Relaxed structures from a DFT study of interstitial H in amorphous In-W oxide (In:W = 5:1)

They can include metastable forms and reference structures, such as a clean host or a free molecule. Learned potentials proposed many of the starting structures, and made any amorphous part.

A periodic cell (HIn50O105W10, charge +1), relaxed in r2SCAN:
166
Lattice="13.1623 0 0 0 13.1623 0 0 0 13.1623" pbc="T T T"
O 6.09 3.651 0.001
O 1.707 7.245 0.146
O 0.905 10.096 0.103
In 9.608 7.495 0.204
O 0.423 13.083 0.417
O 3.353 12.047 0.533
O 8.631 11.894 0.634
O 11.2 6.216 0.758
In 4.525 2.54 0.884
In 7.352 10.095 0.997
O 3.394 4.476 1.147
O 6.651 8.055 1.147
W 12.325 9.773 1.135
O 6.255 0.725 1.215
W 5.391 6.813 1.192
O 8.394 6.062 1.309
O 2.263 1.942 1.362
O 11.132 0.516 1.644
In 1.322 3.911 1.615
O 3.965 7.539 1.897
In 1.987 11.242 1.914
In 4.935 12.445 1.922
O 10.782 10.19 2.047
O 12.49 3.611 2.144
O 12.972 8.429 2.101
O 5.724 10.552 2.186
O 7.655 3.241 2.279
O 5.778 5.417 2.282
In 1.84 7.645 2.255
O 0.005 11.143 2.407
In 9.587 12.135 2.466
W 8.254 4.872 2.629
In 11.811 5.696 2.659
O 0.873 5.877 2.653
O 4.776 2.346 2.929
O 2.353 9.49 3.035
In 11.976 1.914 3.072
O 3.19 12.642 3.124
In 6.921 1.466 3.231
O 9.944 4.569 3.192
O 8.375 10.341 3.16
In 2.245 1.395 3.407
In 4.127 4.282 3.405
O 10.466 7.469 3.353
O 8.768 0.463 3.638
O 2.108 3.53 3.636
O 0.298 0.682 3.83
O 5.94 12.799 3.889
H 9.905 7.037 4.013
In 10.312 9.486 4.03
O 7.573 5.566 4.111
In 6.527 10.719 4.11
O 3.248 6.056 4.304
O 10.676 11.697 4.276
In 12.8 11.786 4.372
O 12.239 5.178 4.631
In 1.153 5.207 4.729
O 10.973 2.113 4.852
In 2.668 9.777 5.043
O 6.823 2.416 5.073
O 4.547 10.741 5.206
O 1.573 11.647 5.21
In 4.26 12.813 5.175
O 12.277 9.462 5.254
In 10.044 0.326 5.387
In 10.703 4.116 5.37
O 0.943 7.328 5.398
O 2.868 1.161 5.455
O 4.134 8.236 5.536
O 4.579 4.297 5.559
In 6.847 4.402 5.758
O 9.429 8.775 5.782
W 4.206 6.497 5.884
O 7.018 9.805 5.995
O 8.906 4.362 6.215
O 5.94 6.309 6.287
O 12.164 12.814 6.257
O 1.484 4.06 6.423
In 1.195 0.062 6.518
W 13.082 8.338 6.486
In 3.248 2.942 6.755
O 1.577 9.421 6.797
O 5.725 12.581 6.789
In 6.833 1.43 6.857
O 11.828 7.114 6.879
O 8.719 0.547 6.953
W 8.515 9.502 7.125
In 5.347 10.432 7.205
O 3.211 6.367 7.333
O 11.346 4.022 7.44
O 4.753 1.611 7.462
O 9.666 10.853 7.511
O 7.003 3.461 7.75
O 3.514 12.045 7.725
O 1.486 1.671 7.8
In 0.08 3.247 7.761
O 12.336 9.721 7.964
In 11.79 11.692 8.014
In 9.133 3.771 8.179
O 8.427 8.207 8.299
O 7.219 10.665 8.388
O 0.758 12.158 8.412
O 0.465 7.791 8.472
O 4.133 9.411 8.525
In 2.235 10.454 8.493
W 4.807 0.027 8.579
O 3.672 3.947 8.618
In 11.646 5.854 8.669
In 8.492 12.476 8.69
O 6.625 0.472 8.905
In 5.711 4.487 9.017
O 0.418 4.915 9.047
O 10.506 12.933 8.999
In 2.357 5.623 9.123
O 9.568 5.59 9.091
O 5.905 6.496 9.235
O 3.54 0.854 9.562
O 12.677 2.275 9.596
O 11.093 7.743 9.611
In 1.114 0.647 9.742
W 12.518 8.76 9.688
O 5.094 11.828 9.927
O 9.693 2.861 9.953
In 7.876 6.915 9.975
In 4.738 8.053 10.092
O 1.185 9.889 10.198
In 10.953 1.278 10.291
O 7.519 4.64 10.508
O 11.73 10.301 10.467
In 6.786 10.544 10.535
O 5.564 3.18 10.589
O 2.953 7.048 10.564
In 3.597 2.674 10.655
O 6.669 8.556 10.723
O 8.425 11.786 10.792
O 2.508 4.44 10.929
O 11.867 5.133 11.05
O 12.63 0.007 11.09
In 0.287 3.662 11.103
In 9.835 4.734 11.133
O 0.11 7.808 11.139
O 2.136 12.338 11.229
O 1.631 2.005 11.257
O 7.44 1.533 11.536
O 9.139 6.654 11.589
O 3.894 9.444 11.592
In 0.259 11.307 11.565
W 7.162 3.302 11.801
In 2.014 8.641 11.77
In 4.03 11.478 11.77
O 10.291 0.238 12.115
In 9.928 11.045 12.075
O 4.127 1.438 12.366
In 2.883 5.628 12.549
O 6.121 11.345 12.489
O 12.156 2.16 12.635
O 8.746 3.705 12.595
In 12.727 6.427 12.597
O 4.925 6.376 12.676
In 7.328 13.079 12.707
In 2.216 0.689 12.831
O 0.792 4.732 12.893
O 8.849 9.377 12.903
O 11.554 8.738 13.03
W 11.888 0.478 13.089
O 11.726 11.43 13.051

A periodic cell (HIn50O105W10, charge +1), relaxed in HSE06:
166
Lattice="13.1623 0 0 0 13.1623 0 0 0 13.1623" pbc="T T T"
O 6.104 3.639 0.008
O 1.729 7.246 0.133
O 0.888 10.113 0.099
In 9.607 7.479 0.181
O 0.406 13.102 0.373
O 3.355 12.034 0.539
O 8.63 11.89 0.618
O 11.231 6.271 0.764
In 4.494 2.591 0.893
In 7.384 10.081 1.041
O 3.379 4.49 1.147
W 12.325 9.804 1.128
O 6.249 0.712 1.243
W 5.373 6.825 1.241
O 6.629 8.06 1.206
O 8.41 6.07 1.33
O 2.255 1.958 1.371
O 11.111 0.544 1.603
In 1.326 3.933 1.622
O 3.949 7.545 1.936
In 2 11.233 1.922
In 4.921 12.455 1.932
O 12.493 3.654 2.118
O 12.982 8.467 2.075
O 10.808 10.225 2.082
In 1.825 7.662 2.227
O 5.751 10.587 2.184
O 7.686 3.254 2.296
O 5.748 5.432 2.319
O 0.025 11.173 2.402
In 9.594 12.132 2.449
W 8.287 4.875 2.639
In 11.825 5.722 2.666
O 0.878 5.904 2.674
O 4.798 2.382 2.915
In 11.924 1.964 3.005
O 2.343 9.49 3.042
O 3.178 12.669 3.11
In 6.905 1.481 3.232
O 9.969 4.578 3.187
O 8.383 10.365 3.159
In 2.218 1.411 3.412
In 4.129 4.278 3.447
O 10.506 7.481 3.389
O 8.739 0.453 3.589
O 2.113 3.545 3.633
O 0.262 0.751 3.726
O 5.92 12.808 3.903
In 10.349 9.504 4.045
O 7.596 5.543 4.115
H 9.962 7.06 4.063
In 6.535 10.747 4.107
O 10.694 11.749 4.275
In 12.815 11.927 4.319
O 3.25 6.036 4.351
O 12.251 5.15 4.623
In 1.154 5.204 4.748
O 10.935 2.112 4.791
In 2.642 9.785 5.045
O 6.833 2.406 5.084
O 4.519 10.737 5.195
O 1.567 11.674 5.182
In 4.235 12.803 5.161
In 9.983 0.355 5.33
O 12.24 9.401 5.3
In 10.731 4.1 5.386
O 2.858 1.154 5.451
O 0.928 7.304 5.462
O 4.59 4.282 5.584
O 4.098 8.224 5.576
O 9.385 8.794 5.749
In 6.862 4.392 5.76
W 4.209 6.494 5.906
O 6.997 9.815 5.972
O 8.926 4.314 6.211
O 12.234 12.838 6.242
O 5.945 6.309 6.254
O 1.497 4.028 6.424
W 13.068 8.323 6.521
In 1.25 0.014 6.581
In 3.263 2.93 6.772
O 1.55 9.449 6.788
O 5.67 12.556 6.792
O 8.678 0.492 6.903
In 6.818 1.424 6.866
O 11.831 7.099 6.929
W 8.489 9.494 7.108
In 5.331 10.416 7.179
O 11.381 4.01 7.44
O 3.25 6.335 7.366
O 4.757 1.591 7.46
O 9.65 10.819 7.498
O 7.009 3.465 7.747
O 1.494 1.652 7.826
In 0.109 3.24 7.782
O 3.469 12.054 7.751
In 11.801 11.699 7.948
O 12.311 9.727 7.993
In 9.134 3.777 8.178
O 8.409 8.188 8.259
O 7.206 10.643 8.356
O 0.753 12.143 8.441
O 0.473 7.83 8.493
O 4.126 9.411 8.506
In 2.224 10.425 8.498
W 4.801 -0.001 8.574
O 3.693 3.927 8.636
In 11.657 5.832 8.682
In 8.504 12.44 8.657
O 6.627 0.427 8.877
O 10.514 12.937 8.927
In 5.725 4.467 9.033
O 0.44 4.911 9.063
In 2.385 5.59 9.147
O 9.58 5.58 9.087
O 5.911 6.472 9.257
O 3.584 0.857 9.572
O 12.683 2.271 9.604
O 11.117 7.726 9.624
W 12.51 8.767 9.706
In 1.111 0.639 9.756
O 9.707 2.846 9.919
O 5.086 11.813 9.91
In 7.871 6.921 9.966
In 4.738 8.058 10.063
In 10.953 1.256 10.244
O 1.178 9.889 10.208
O 7.529 4.607 10.506
O 11.736 10.272 10.513
In 6.789 10.556 10.518
O 5.572 3.176 10.608
O 2.973 7.04 10.556
In 3.609 2.662 10.667
O 6.66 8.571 10.676
O 8.476 11.712 10.731
O 2.541 4.429 10.952
In 0.287 3.639 11.115
In 9.821 4.717 11.109
O 11.856 5.098 11.053
O 12.624 13.156 11.07
O 1.64 1.998 11.25
O 0.1 7.808 11.16
O 2.145 12.345 11.246
O 7.432 1.519 11.573
O 9.127 6.639 11.574
O 3.872 9.447 11.56
In 0.265 11.315 11.57
In 2.011 8.623 11.75
W 7.162 3.285 11.81
In 4.025 11.467 11.77
O 10.3 0.245 12.071
In 9.92 11.023 12.079
O 4.11 1.469 12.4
O 6.118 11.367 12.449
O 12.152 2.155 12.615
O 8.747 3.694 12.577
In 2.895 5.631 12.553
In 12.727 6.392 12.572
O 4.92 6.388 12.733
In 2.215 0.697 12.844
In 7.296 13.081 12.753
O 0.8 4.73 12.883
O 8.844 9.362 12.934
W 11.874 0.482 13.056
O 11.521 8.798 13.052
O 11.705 11.452 13.051

A periodic cell (HIn50O105W10, charge +1), relaxed in r2SCAN:
166
Lattice="13.1623 0 0 0 13.1623 0 0 0 13.1623" pbc="T T T"
O 6.094 3.654 0.01
O 1.693 7.262 0.132
O 0.865 10.109 0.084
In 9.585 7.541 0.399
O 0.418 13.096 0.42
O 3.322 12.046 0.534
O 11.197 6.136 0.732
O 8.552 11.982 0.666
In 4.556 2.498 0.892
In 7.301 10.116 1.035
O 3.408 4.433 1.103
W 12.307 9.799 1.124
O 6.177 0.738 1.237
O 8.289 5.925 1.25
W 5.383 6.802 1.248
O 6.654 8.044 1.272
O 2.292 1.887 1.363
In 1.378 3.851 1.563
O 11.152 0.514 1.65
O 3.932 7.512 1.916
In 1.956 11.248 1.913
In 4.883 12.436 1.949
O 10.767 10.312 1.986
O 12.571 3.41 2.113
O 12.931 8.466 2.129
In 1.786 7.636 2.248
O 5.656 10.542 2.212
O 7.582 3.152 2.255
O 5.719 5.39 2.337
O 13.146 11.173 2.414
In 11.855 5.382 2.496
In 9.568 12.227 2.467
W 8.243 4.761 2.585
O 0.872 5.819 2.588
O 9.841 7.801 2.713
O 4.727 2.31 2.959
O 2.323 9.482 3.015
O 9.952 4.449 3.097
H 9.054 7.389 3.095
O 8.301 10.441 3.141
In 12.015 1.793 3.165
O 3.157 12.604 3.161
In 6.881 1.439 3.29
In 2.275 1.382 3.417
In 4.113 4.258 3.421
O 2.094 3.512 3.619
O 8.77 0.513 3.692
In 10.152 9.53 3.93
O 5.897 12.799 3.915
O 0.349 0.641 4.024
O 7.619 5.51 4.066
In 6.472 10.727 4.135
O 3.214 6.027 4.302
O 10.636 11.688 4.267
In 12.758 11.609 4.438
O 12.194 5.178 4.526
In 1.127 5.199 4.687
O 11.001 2.113 4.92
In 2.678 9.766 5.014
O 6.814 2.443 5.1
O 12.241 9.415 5.146
O 4.538 10.741 5.246
In 4.238 12.81 5.243
O 0.918 7.308 5.327
O 1.539 11.603 5.264
In 10.061 0.304 5.447
In 10.686 4.141 5.367
O 2.87 1.173 5.465
O 4.137 8.215 5.455
O 4.57 4.304 5.571
In 6.853 4.429 5.766
O 9.438 8.808 5.75
W 4.197 6.49 5.862
O 7.027 9.827 6.008
O 8.906 4.395 6.236
O 5.943 6.325 6.245
O 12.077 12.739 6.287
In 1.06 0.145 6.394
O 1.466 4.085 6.401
W 13.059 8.326 6.416
O 1.586 9.353 6.749
In 3.23 2.951 6.76
O 11.827 7.1 6.848
O 5.748 12.599 6.81
In 6.838 1.466 6.89
O 8.697 0.542 6.97
W 8.534 9.508 7.125
In 5.369 10.452 7.242
O 3.225 6.399 7.331
O 11.34 4.084 7.44
O 4.751 1.626 7.463
O 9.682 10.842 7.559
O 1.442 1.689 7.75
O 3.546 12.048 7.721
In 0.065 3.284 7.755
O 7.012 3.501 7.774
O 12.39 9.706 7.853
In 11.789 11.669 8.13
In 9.133 3.843 8.217
O 8.432 8.204 8.286
O 0.47 7.756 8.429
In 2.212 10.482 8.407
O 7.234 10.668 8.409
O 0.759 12.191 8.373
O 4.12 9.419 8.511
W 4.805 0.044 8.587
O 3.675 3.965 8.614
In 11.652 5.884 8.703
In 8.483 12.491 8.713
O 6.614 0.498 8.93
In 5.711 4.529 9.032
O 10.486 12.985 9.011
O 0.434 4.93 9.053
In 2.371 5.637 9.119
O 9.569 5.649 9.152
O 5.934 6.532 9.242
O 3.517 0.874 9.546
O 12.673 2.306 9.59
O 11.112 7.805 9.583
W 12.577 8.772 9.616
In 1.113 0.673 9.703
O 5.09 11.847 9.94
O 9.698 2.933 9.99
In 7.904 6.964 10.048
In 4.739 8.075 10.075
O 1.235 9.885 10.15
O 11.827 10.403 10.237
In 10.939 1.328 10.3
O 5.575 3.21 10.591
O 7.522 4.701 10.561
O 2.965 7.054 10.569
In 6.778 10.565 10.559
In 3.61 2.685 10.662
O 6.662 8.58 10.744
O 8.386 11.835 10.821
O 2.52 4.452 10.934
O 11.876 5.184 11.024
O 12.63 0.044 11.09
In 0.297 3.691 11.092
O 0.106 7.866 11.127
O 1.634 2.016 11.241
In 9.843 4.813 11.209
O 2.119 12.341 11.214
O 7.442 1.561 11.537
In 0.241 11.312 11.508
O 3.906 9.443 11.606
O 9.16 6.733 11.702
W 7.177 3.332 11.814
In 2.022 8.656 11.756
In 4.003 11.479 11.766
O 10.283 0.273 12.136
In 9.818 11.143 12.199
O 4.137 1.423 12.349
O 6.079 11.356 12.51
O 12.153 2.187 12.617
O 8.763 3.703 12.622
In 2.893 5.646 12.551
In 12.715 6.48 12.579
O 4.942 6.389 12.72
In 7.219 13.122 12.71
In 2.212 0.683 12.803
O 0.77 4.749 12.893
O 8.802 9.425 12.954
O 11.722 11.427 12.974
W 11.898 0.505 13.073
O 11.533 8.709 13.059

A periodic cell (HIn50O105W10, charge +1), relaxed in HSE06:
166
Lattice="13.1623 0 0 0 13.1623 0 0 0 13.1623" pbc="T T T"
O 6.121 3.648 0.022
O 1.705 7.255 0.113
O 0.844 10.122 0.07
In 9.596 7.54 0.388
O 0.399 13.115 0.384
O 3.324 12.034 0.543
O 8.545 11.986 0.655
O 11.244 6.194 0.755
In 4.548 2.535 0.905
O 3.397 4.425 1.089
W 12.301 9.825 1.107
In 7.316 10.105 1.069
O 6.167 0.731 1.26
O 8.307 5.928 1.27
W 5.351 6.815 1.295
O 6.617 8.048 1.326
O 2.288 1.882 1.388
O 11.125 0.531 1.608
In 1.394 3.853 1.575
O 3.901 7.524 1.945
In 1.968 11.237 1.922
O 10.786 10.348 2.003
In 4.867 12.453 1.963
O 12.587 3.426 2.102
O 12.931 8.492 2.088
In 1.762 7.652 2.217
O 5.68 10.583 2.214
O 7.636 3.154 2.265
O 5.672 5.413 2.378
O 0.002 11.184 2.4
In 11.89 5.387 2.496
In 9.566 12.235 2.454
W 8.29 4.756 2.588
O 0.891 5.832 2.608
O 9.812 7.847 2.701
O 4.779 2.35 2.949
O 2.308 9.479 3.023
In 11.968 1.813 3.11
O 9.992 4.464 3.089
H 9.028 7.434 3.078
O 8.301 10.473 3.144
O 3.145 12.622 3.154
In 6.88 1.455 3.298
In 2.209 1.371 3.432
In 4.119 4.24 3.475
O 2.105 3.509 3.624
O 8.754 0.506 3.669
O 0.289 0.648 3.932
In 10.151 9.555 3.925
O 5.879 12.817 3.929
O 7.64 5.475 4.058
In 6.477 10.763 4.137
O 10.644 11.722 4.263
O 3.221 6.001 4.353
In 12.763 11.69 4.399
O 12.214 5.152 4.523
In 1.137 5.197 4.709
O 10.97 2.112 4.87
In 2.663 9.766 5.015
O 6.828 2.436 5.117
O 12.236 9.401 5.157
O 4.516 10.742 5.235
O 1.529 11.623 5.245
In 4.215 12.808 5.232
In 10.043 0.318 5.421
In 10.716 4.128 5.38
O 0.905 7.297 5.373
O 2.842 1.156 5.468
O 4.11 8.2 5.495
O 4.582 4.286 5.606
O 9.41 8.842 5.731
In 6.875 4.419 5.77
W 4.208 6.482 5.883
O 7.013 9.839 5.989
O 8.931 4.361 6.235
O 5.956 6.318 6.209
O 12.109 12.751 6.284
O 1.48 4.055 6.406
W 13.045 8.337 6.423
In 1.092 0.089 6.474
O 1.57 9.379 6.739
In 3.243 2.937 6.778
O 5.697 12.578 6.812
O 8.665 0.489 6.93
In 6.831 1.458 6.9
O 11.822 7.118 6.867
W 8.512 9.507 7.117
In 5.359 10.44 7.217
O 11.376 4.084 7.436
O 3.272 6.369 7.364
O 4.754 1.606 7.457
O 9.668 10.814 7.568
O 1.438 1.671 7.776
In 0.091 3.287 7.78
O 7.021 3.505 7.775
O 3.512 12.051 7.752
O 12.381 9.71 7.861
In 11.791 11.667 8.105
In 9.136 3.856 8.216
O 8.414 8.193 8.252
O 0.475 7.787 8.434
In 2.214 10.452 8.413
O 7.221 10.654 8.38
O 0.757 12.178 8.404
O 4.125 9.417 8.494
W 4.798 0.02 8.583
O 3.693 3.947 8.634
In 11.662 5.884 8.689
In 8.495 12.464 8.69
O 6.613 0.46 8.905
In 5.725 4.511 9.046
O 10.492 12.994 8.96
O 0.446 4.942 9.058
In 2.392 5.608 9.136
O 9.586 5.649 9.146
O 5.944 6.509 9.266
O 3.556 0.881 9.554
O 12.682 2.311 9.603
O 11.138 7.795 9.584
W 12.582 8.774 9.62
In 1.111 0.669 9.724
O 5.083 11.84 9.931
O 9.716 2.926 9.956
In 7.901 6.97 10.048
In 4.743 8.075 10.049
O 1.24 9.877 10.153
O 11.851 10.393 10.238
In 10.942 1.318 10.263
In 6.775 10.577 10.543
O 5.576 3.225 10.621
O 7.537 4.673 10.556
O 2.986 7.043 10.556
In 3.618 2.678 10.679
O 6.656 8.596 10.699
O 8.427 11.77 10.769
O 2.529 4.442 10.95
O 11.874 5.154 11.037
O 12.627 0.034 11.069
In 0.298 3.672 11.109
O 0.097 7.868 11.141
O 1.643 2.008 11.244
In 9.838 4.806 11.183
O 2.127 12.345 11.233
In 0.246 11.315 11.503
O 7.428 1.553 11.57
O 3.889 9.443 11.577
O 9.153 6.721 11.697
In 2.024 8.633 11.733
W 7.182 3.323 11.823
In 3.997 11.465 11.769
O 10.288 0.276 12.091
In 9.798 11.134 12.208
O 4.121 1.455 12.384
O 6.076 11.376 12.476
O 12.142 2.176 12.599
O 8.772 3.695 12.599
In 2.9 5.637 12.556
In 12.726 6.448 12.556
In 7.188 13.129 12.75
In 2.213 0.687 12.822
O 4.927 6.396 12.774
O 0.776 4.74 12.896
W 11.883 0.503 13.041
O 8.789 9.42 12.981
O 11.701 11.445 12.96
O 11.495 8.769 13.063

A periodic cell (HIn50O105W10, charge +1), relaxed in r2SCAN:
166
Lattice="13.1623 0 0 0 13.1623 0 0 0 13.1623" pbc="T T T"
O 6.132 3.641 0.07
O 1.706 7.246 0.138
O 0.865 10.101 0.136
O 0.424 13.066 0.446
In 9.6 7.472 0.458
O 3.302 12.073 0.554
O 11.218 6.022 0.712
O 8.572 11.943 0.666
In 4.524 2.543 0.877
In 7.27 10.092 0.979
O 3.41 4.491 1.101
O 6.214 0.762 1.247
H 12.044 3.279 1.2
O 8.226 5.915 1.229
W 5.403 6.784 1.236
W 12.318 9.773 1.151
O 2.228 1.97 1.333
O 6.65 8.043 1.259
In 1.359 3.974 1.581
O 11.169 0.461 1.677
O 3.952 7.523 1.878
In 4.906 12.448 1.924
O 10.757 10.283 1.97
In 1.941 11.308 1.986
O 12.498 3.345 2.058
In 1.83 7.664 2.237
O 12.919 8.434 2.2
O 5.629 10.535 2.177
O 7.665 3.206 2.372
O 5.707 5.399 2.367
O 13.126 11.153 2.469
In 9.576 12.132 2.484
W 8.297 4.841 2.646
O 0.806 5.898 2.603
In 11.708 6.157 2.723
O 10.134 7.592 2.692
O 4.647 2.315 2.945
O 2.339 9.502 3.033
O 10.017 4.584 3.119
O 8.247 10.338 3.08
In 12.055 1.672 3.202
O 3.196 12.645 3.165
In 6.936 1.431 3.275
In 2.389 1.467 3.385
In 4.121 4.3 3.419
O 2.063 3.588 3.585
O 8.806 0.465 3.676
In 9.981 9.304 3.805
O 5.952 12.775 3.882
O 0.484 0.757 4.081
O 7.601 5.548 4.117
In 6.437 10.67 4.102
O 3.234 6.066 4.301
O 10.562 11.537 4.302
O 12.206 5.247 4.527
In 12.669 11.362 4.525
In 1.131 5.225 4.696
O 11.013 2.073 4.904
In 2.686 9.77 5.04
O 6.727 2.392 5.098
O 4.539 10.764 5.244
O 1.484 11.566 5.221
In 4.313 12.849 5.217
In 10.71 4.124 5.294
O 12.319 9.335 5.251
In 10.058 0.24 5.433
O 2.943 1.2 5.448
O 0.997 7.283 5.403
O 4.183 8.236 5.488
O 4.566 4.311 5.558
In 6.849 4.395 5.752
O 9.45 8.785 5.756
W 4.213 6.502 5.875
O 7.037 9.83 5.996
In 1.044 0.185 6.241
O 8.914 4.227 6.173
O 12.062 12.694 6.233
O 5.944 6.297 6.291
O 1.483 4.075 6.386
W 13.14 8.274 6.514
In 3.252 2.951 6.765
O 1.642 9.356 6.804
O 5.763 12.613 6.81
In 6.865 1.462 6.91
O 11.887 7.052 6.909
O 8.726 0.537 6.978
W 8.544 9.502 7.116
In 5.373 10.451 7.236
O 3.23 6.409 7.335
O 11.353 4.069 7.397
O 4.776 1.639 7.503
O 9.695 10.833 7.556
O 1.427 1.655 7.688
In 0.071 3.264 7.721
O 3.582 12.03 7.745
O 7.021 3.506 7.777
O 12.407 9.691 7.921
In 11.812 11.662 8.1
In 9.169 3.807 8.177
O 8.441 8.213 8.294
O 7.236 10.673 8.402
O 0.757 12.18 8.358
O 0.524 7.76 8.494
In 2.23 10.496 8.458
W 4.818 0.046 8.592
O 3.694 3.974 8.615
O 4.15 9.433 8.55
In 11.655 5.843 8.718
In 8.506 12.474 8.715
O 6.637 0.484 8.936
O 0.454 4.9 9.035
O 10.517 12.948 9.023
In 5.738 4.536 9.05
O 9.563 5.619 9.129
In 2.377 5.65 9.115
O 5.959 6.539 9.275
O 3.508 0.868 9.54
O 12.68 2.279 9.565
O 11.126 7.769 9.601
In 1.123 0.656 9.665
W 12.567 8.764 9.67
O 9.713 2.908 9.967
O 5.094 11.875 9.98
In 7.926 6.975 10.07
In 4.763 8.081 10.104
O 1.232 9.895 10.194
In 10.95 1.309 10.298
O 11.809 10.355 10.347
In 6.768 10.586 10.547
In 3.61 2.681 10.646
O 5.56 3.255 10.641
O 7.537 4.693 10.596
O 2.986 7.051 10.586
O 6.684 8.601 10.771
O 8.412 11.811 10.828
O 2.514 4.451 10.923
In 0.324 3.69 11.043
O 11.879 5.15 10.992
O 12.633 0.054 11.132
O 0.128 7.832 11.146
O 1.628 2.006 11.208
In 9.836 4.792 11.194
O 2.117 12.348 11.224
O 7.413 1.554 11.533
In 0.255 11.314 11.549
O 3.91 9.453 11.629
O 9.194 6.72 11.707
W 7.183 3.325 11.844
In 2.031 8.654 11.776
In 4.001 11.492 11.795
O 10.284 0.262 12.152
In 9.839 11.07 12.194
O 4.118 1.438 12.358
In 2.921 5.661 12.519
O 6.093 11.369 12.525
O 8.794 3.653 12.619
In 12.707 6.441 12.579
O 12.139 2.181 12.711
O 4.979 6.369 12.701
In 7.274 13.12 12.726
In 2.188 0.709 12.808
O 0.763 4.72 12.875
O 8.834 9.371 12.981
O 11.724 11.405 13.002
W 11.894 0.468 13.087
O 11.588 8.666 13.09

A periodic cell (HIn50O105W10, charge +1), relaxed in HSE06:
166
Lattice="13.1623 0 0 0 13.1623 0 0 0 13.1623" pbc="T T T"
O 6.141 3.629 0.067
O 1.722 7.252 0.117
O 0.835 10.119 0.147
In 9.598 7.455 0.441
O 0.415 13.066 0.403
O 8.591 11.93 0.645
O 3.295 12.065 0.567
O 11.245 6.071 0.713
In 4.486 2.606 0.878
In 7.259 10.087 0.981
O 3.395 4.512 1.072
W 12.305 9.795 1.145
H 12.113 3.236 1.154
O 8.24 5.907 1.245
O 6.221 0.741 1.28
O 2.214 1.994 1.331
W 5.369 6.8 1.275
O 6.615 8.045 1.307
In 1.369 4.01 1.585
O 11.178 0.481 1.666
O 3.925 7.538 1.91
In 4.885 12.465 1.935
O 12.522 3.343 2.028
O 10.757 10.29 1.996
In 1.93 11.325 2.016
In 1.805 7.701 2.197
O 12.913 8.462 2.181
O 5.633 10.569 2.172
O 7.694 3.198 2.37
O 5.666 5.413 2.39
O 13.117 11.175 2.482
In 9.59 12.123 2.463
W 8.329 4.822 2.641
O 0.813 5.935 2.621
In 11.715 6.167 2.726
O 10.14 7.583 2.687
O 4.637 2.346 2.929
O 10.039 4.58 3.112
O 2.314 9.514 3.051
O 8.217 10.348 3.063
In 12.058 1.692 3.18
O 3.183 12.678 3.16
In 6.952 1.426 3.276
In 2.412 1.513 3.376
In 4.14 4.306 3.476
O 8.799 0.441 3.642
O 2.091 3.636 3.576
In 9.899 9.286 3.768
O 5.938 12.786 3.893
O 0.513 0.883 4.084
O 7.616 5.508 4.099
In 6.419 10.691 4.096
O 10.541 11.533 4.301
O 3.256 6.065 4.36
O 12.217 5.228 4.512
In 12.632 11.298 4.531
In 1.137 5.231 4.713
O 10.985 2.066 4.858
O 6.756 2.384 5.098
In 2.66 9.795 5.053
O 4.51 10.78 5.238
O 1.443 11.586 5.192
In 4.311 12.861 5.215
In 10.733 4.11 5.3
O 12.36 9.324 5.319
In 10.038 0.238 5.395
O 2.966 1.216 5.437
O 0.998 7.245 5.506
O 4.594 4.299 5.592
O 4.153 8.251 5.553
O 9.405 8.805 5.726
In 6.871 4.388 5.753
W 4.231 6.52 5.901
O 7.009 9.841 5.976
In 1.021 0.23 6.158
O 8.939 4.224 6.172
O 5.967 6.315 6.236
O 12.063 12.7 6.187
O 1.509 4.059 6.386
W 13.154 8.263 6.581
In 3.279 2.946 6.776
O 1.634 9.392 6.82
O 5.729 12.605 6.814
O 8.706 0.491 6.938
In 6.866 1.452 6.91
O 11.882 7.067 6.959
W 8.514 9.502 7.099
In 5.35 10.441 7.219
O 11.387 4.068 7.39
O 3.297 6.385 7.382
O 4.794 1.628 7.509
O 9.674 10.807 7.54
O 1.395 1.628 7.661
In 0.099 3.273 7.732
O 7.035 3.508 7.767
O 3.59 12.014 7.793
O 12.374 9.708 7.982
In 11.833 11.688 8.037
In 9.178 3.814 8.168
O 8.424 8.207 8.259
O 7.22 10.659 8.371
O 0.746 12.168 8.381
O 0.529 7.807 8.521
In 2.216 10.497 8.482
W 4.827 0.028 8.596
O 3.713 3.952 8.632
O 4.146 9.439 8.552
In 11.66 5.831 8.726
In 8.523 12.445 8.688
O 6.653 0.448 8.913
O 0.473 4.907 9.043
O 10.531 12.942 8.975
In 5.757 4.509 9.061
In 2.406 5.619 9.13
O 9.571 5.611 9.123
O 5.966 6.509 9.299
O 3.535 0.872 9.531
O 12.694 2.282 9.566
O 11.137 7.752 9.621
In 1.119 0.647 9.652
W 12.538 8.783 9.707
O 9.735 2.89 9.925
O 5.107 11.892 10.004
In 7.92 6.979 10.062
In 4.766 8.083 10.077
O 1.207 9.906 10.214
In 10.963 1.291 10.261
O 11.787 10.303 10.464
In 6.774 10.599 10.528
O 7.544 4.646 10.585
O 3.008 7.037 10.579
In 3.618 2.667 10.652
O 5.566 3.24 10.651
O 6.677 8.616 10.722
O 8.47 11.733 10.775
O 2.531 4.437 10.935
In 0.334 3.674 11.043
O 11.867 5.112 10.987
O 12.629 0.047 11.115
O 1.636 1.992 11.184
In 9.82 4.772 11.165
O 0.124 7.819 11.155
O 2.132 12.349 11.239
O 7.397 1.528 11.568
O 3.89 9.454 11.603
In 0.263 11.335 11.576
O 9.174 6.694 11.695
In 2.027 8.637 11.743
W 7.18 3.298 11.847
In 4 11.478 11.809
O 10.3 0.293 12.124
In 9.842 11.018 12.183
O 4.1 1.472 12.39
In 2.928 5.67 12.505
In 12.706 6.406 12.544
O 6.11 11.367 12.513
O 8.791 3.632 12.592
O 12.15 2.174 12.721
O 4.967 6.391 12.746
In 2.184 0.718 12.811
In 7.263 13.115 12.777
O 0.764 4.718 12.864
O 8.819 9.348 13.007
O 11.691 11.432 13.022
W 11.88 0.471 13.074
O 11.553 8.72 13.099
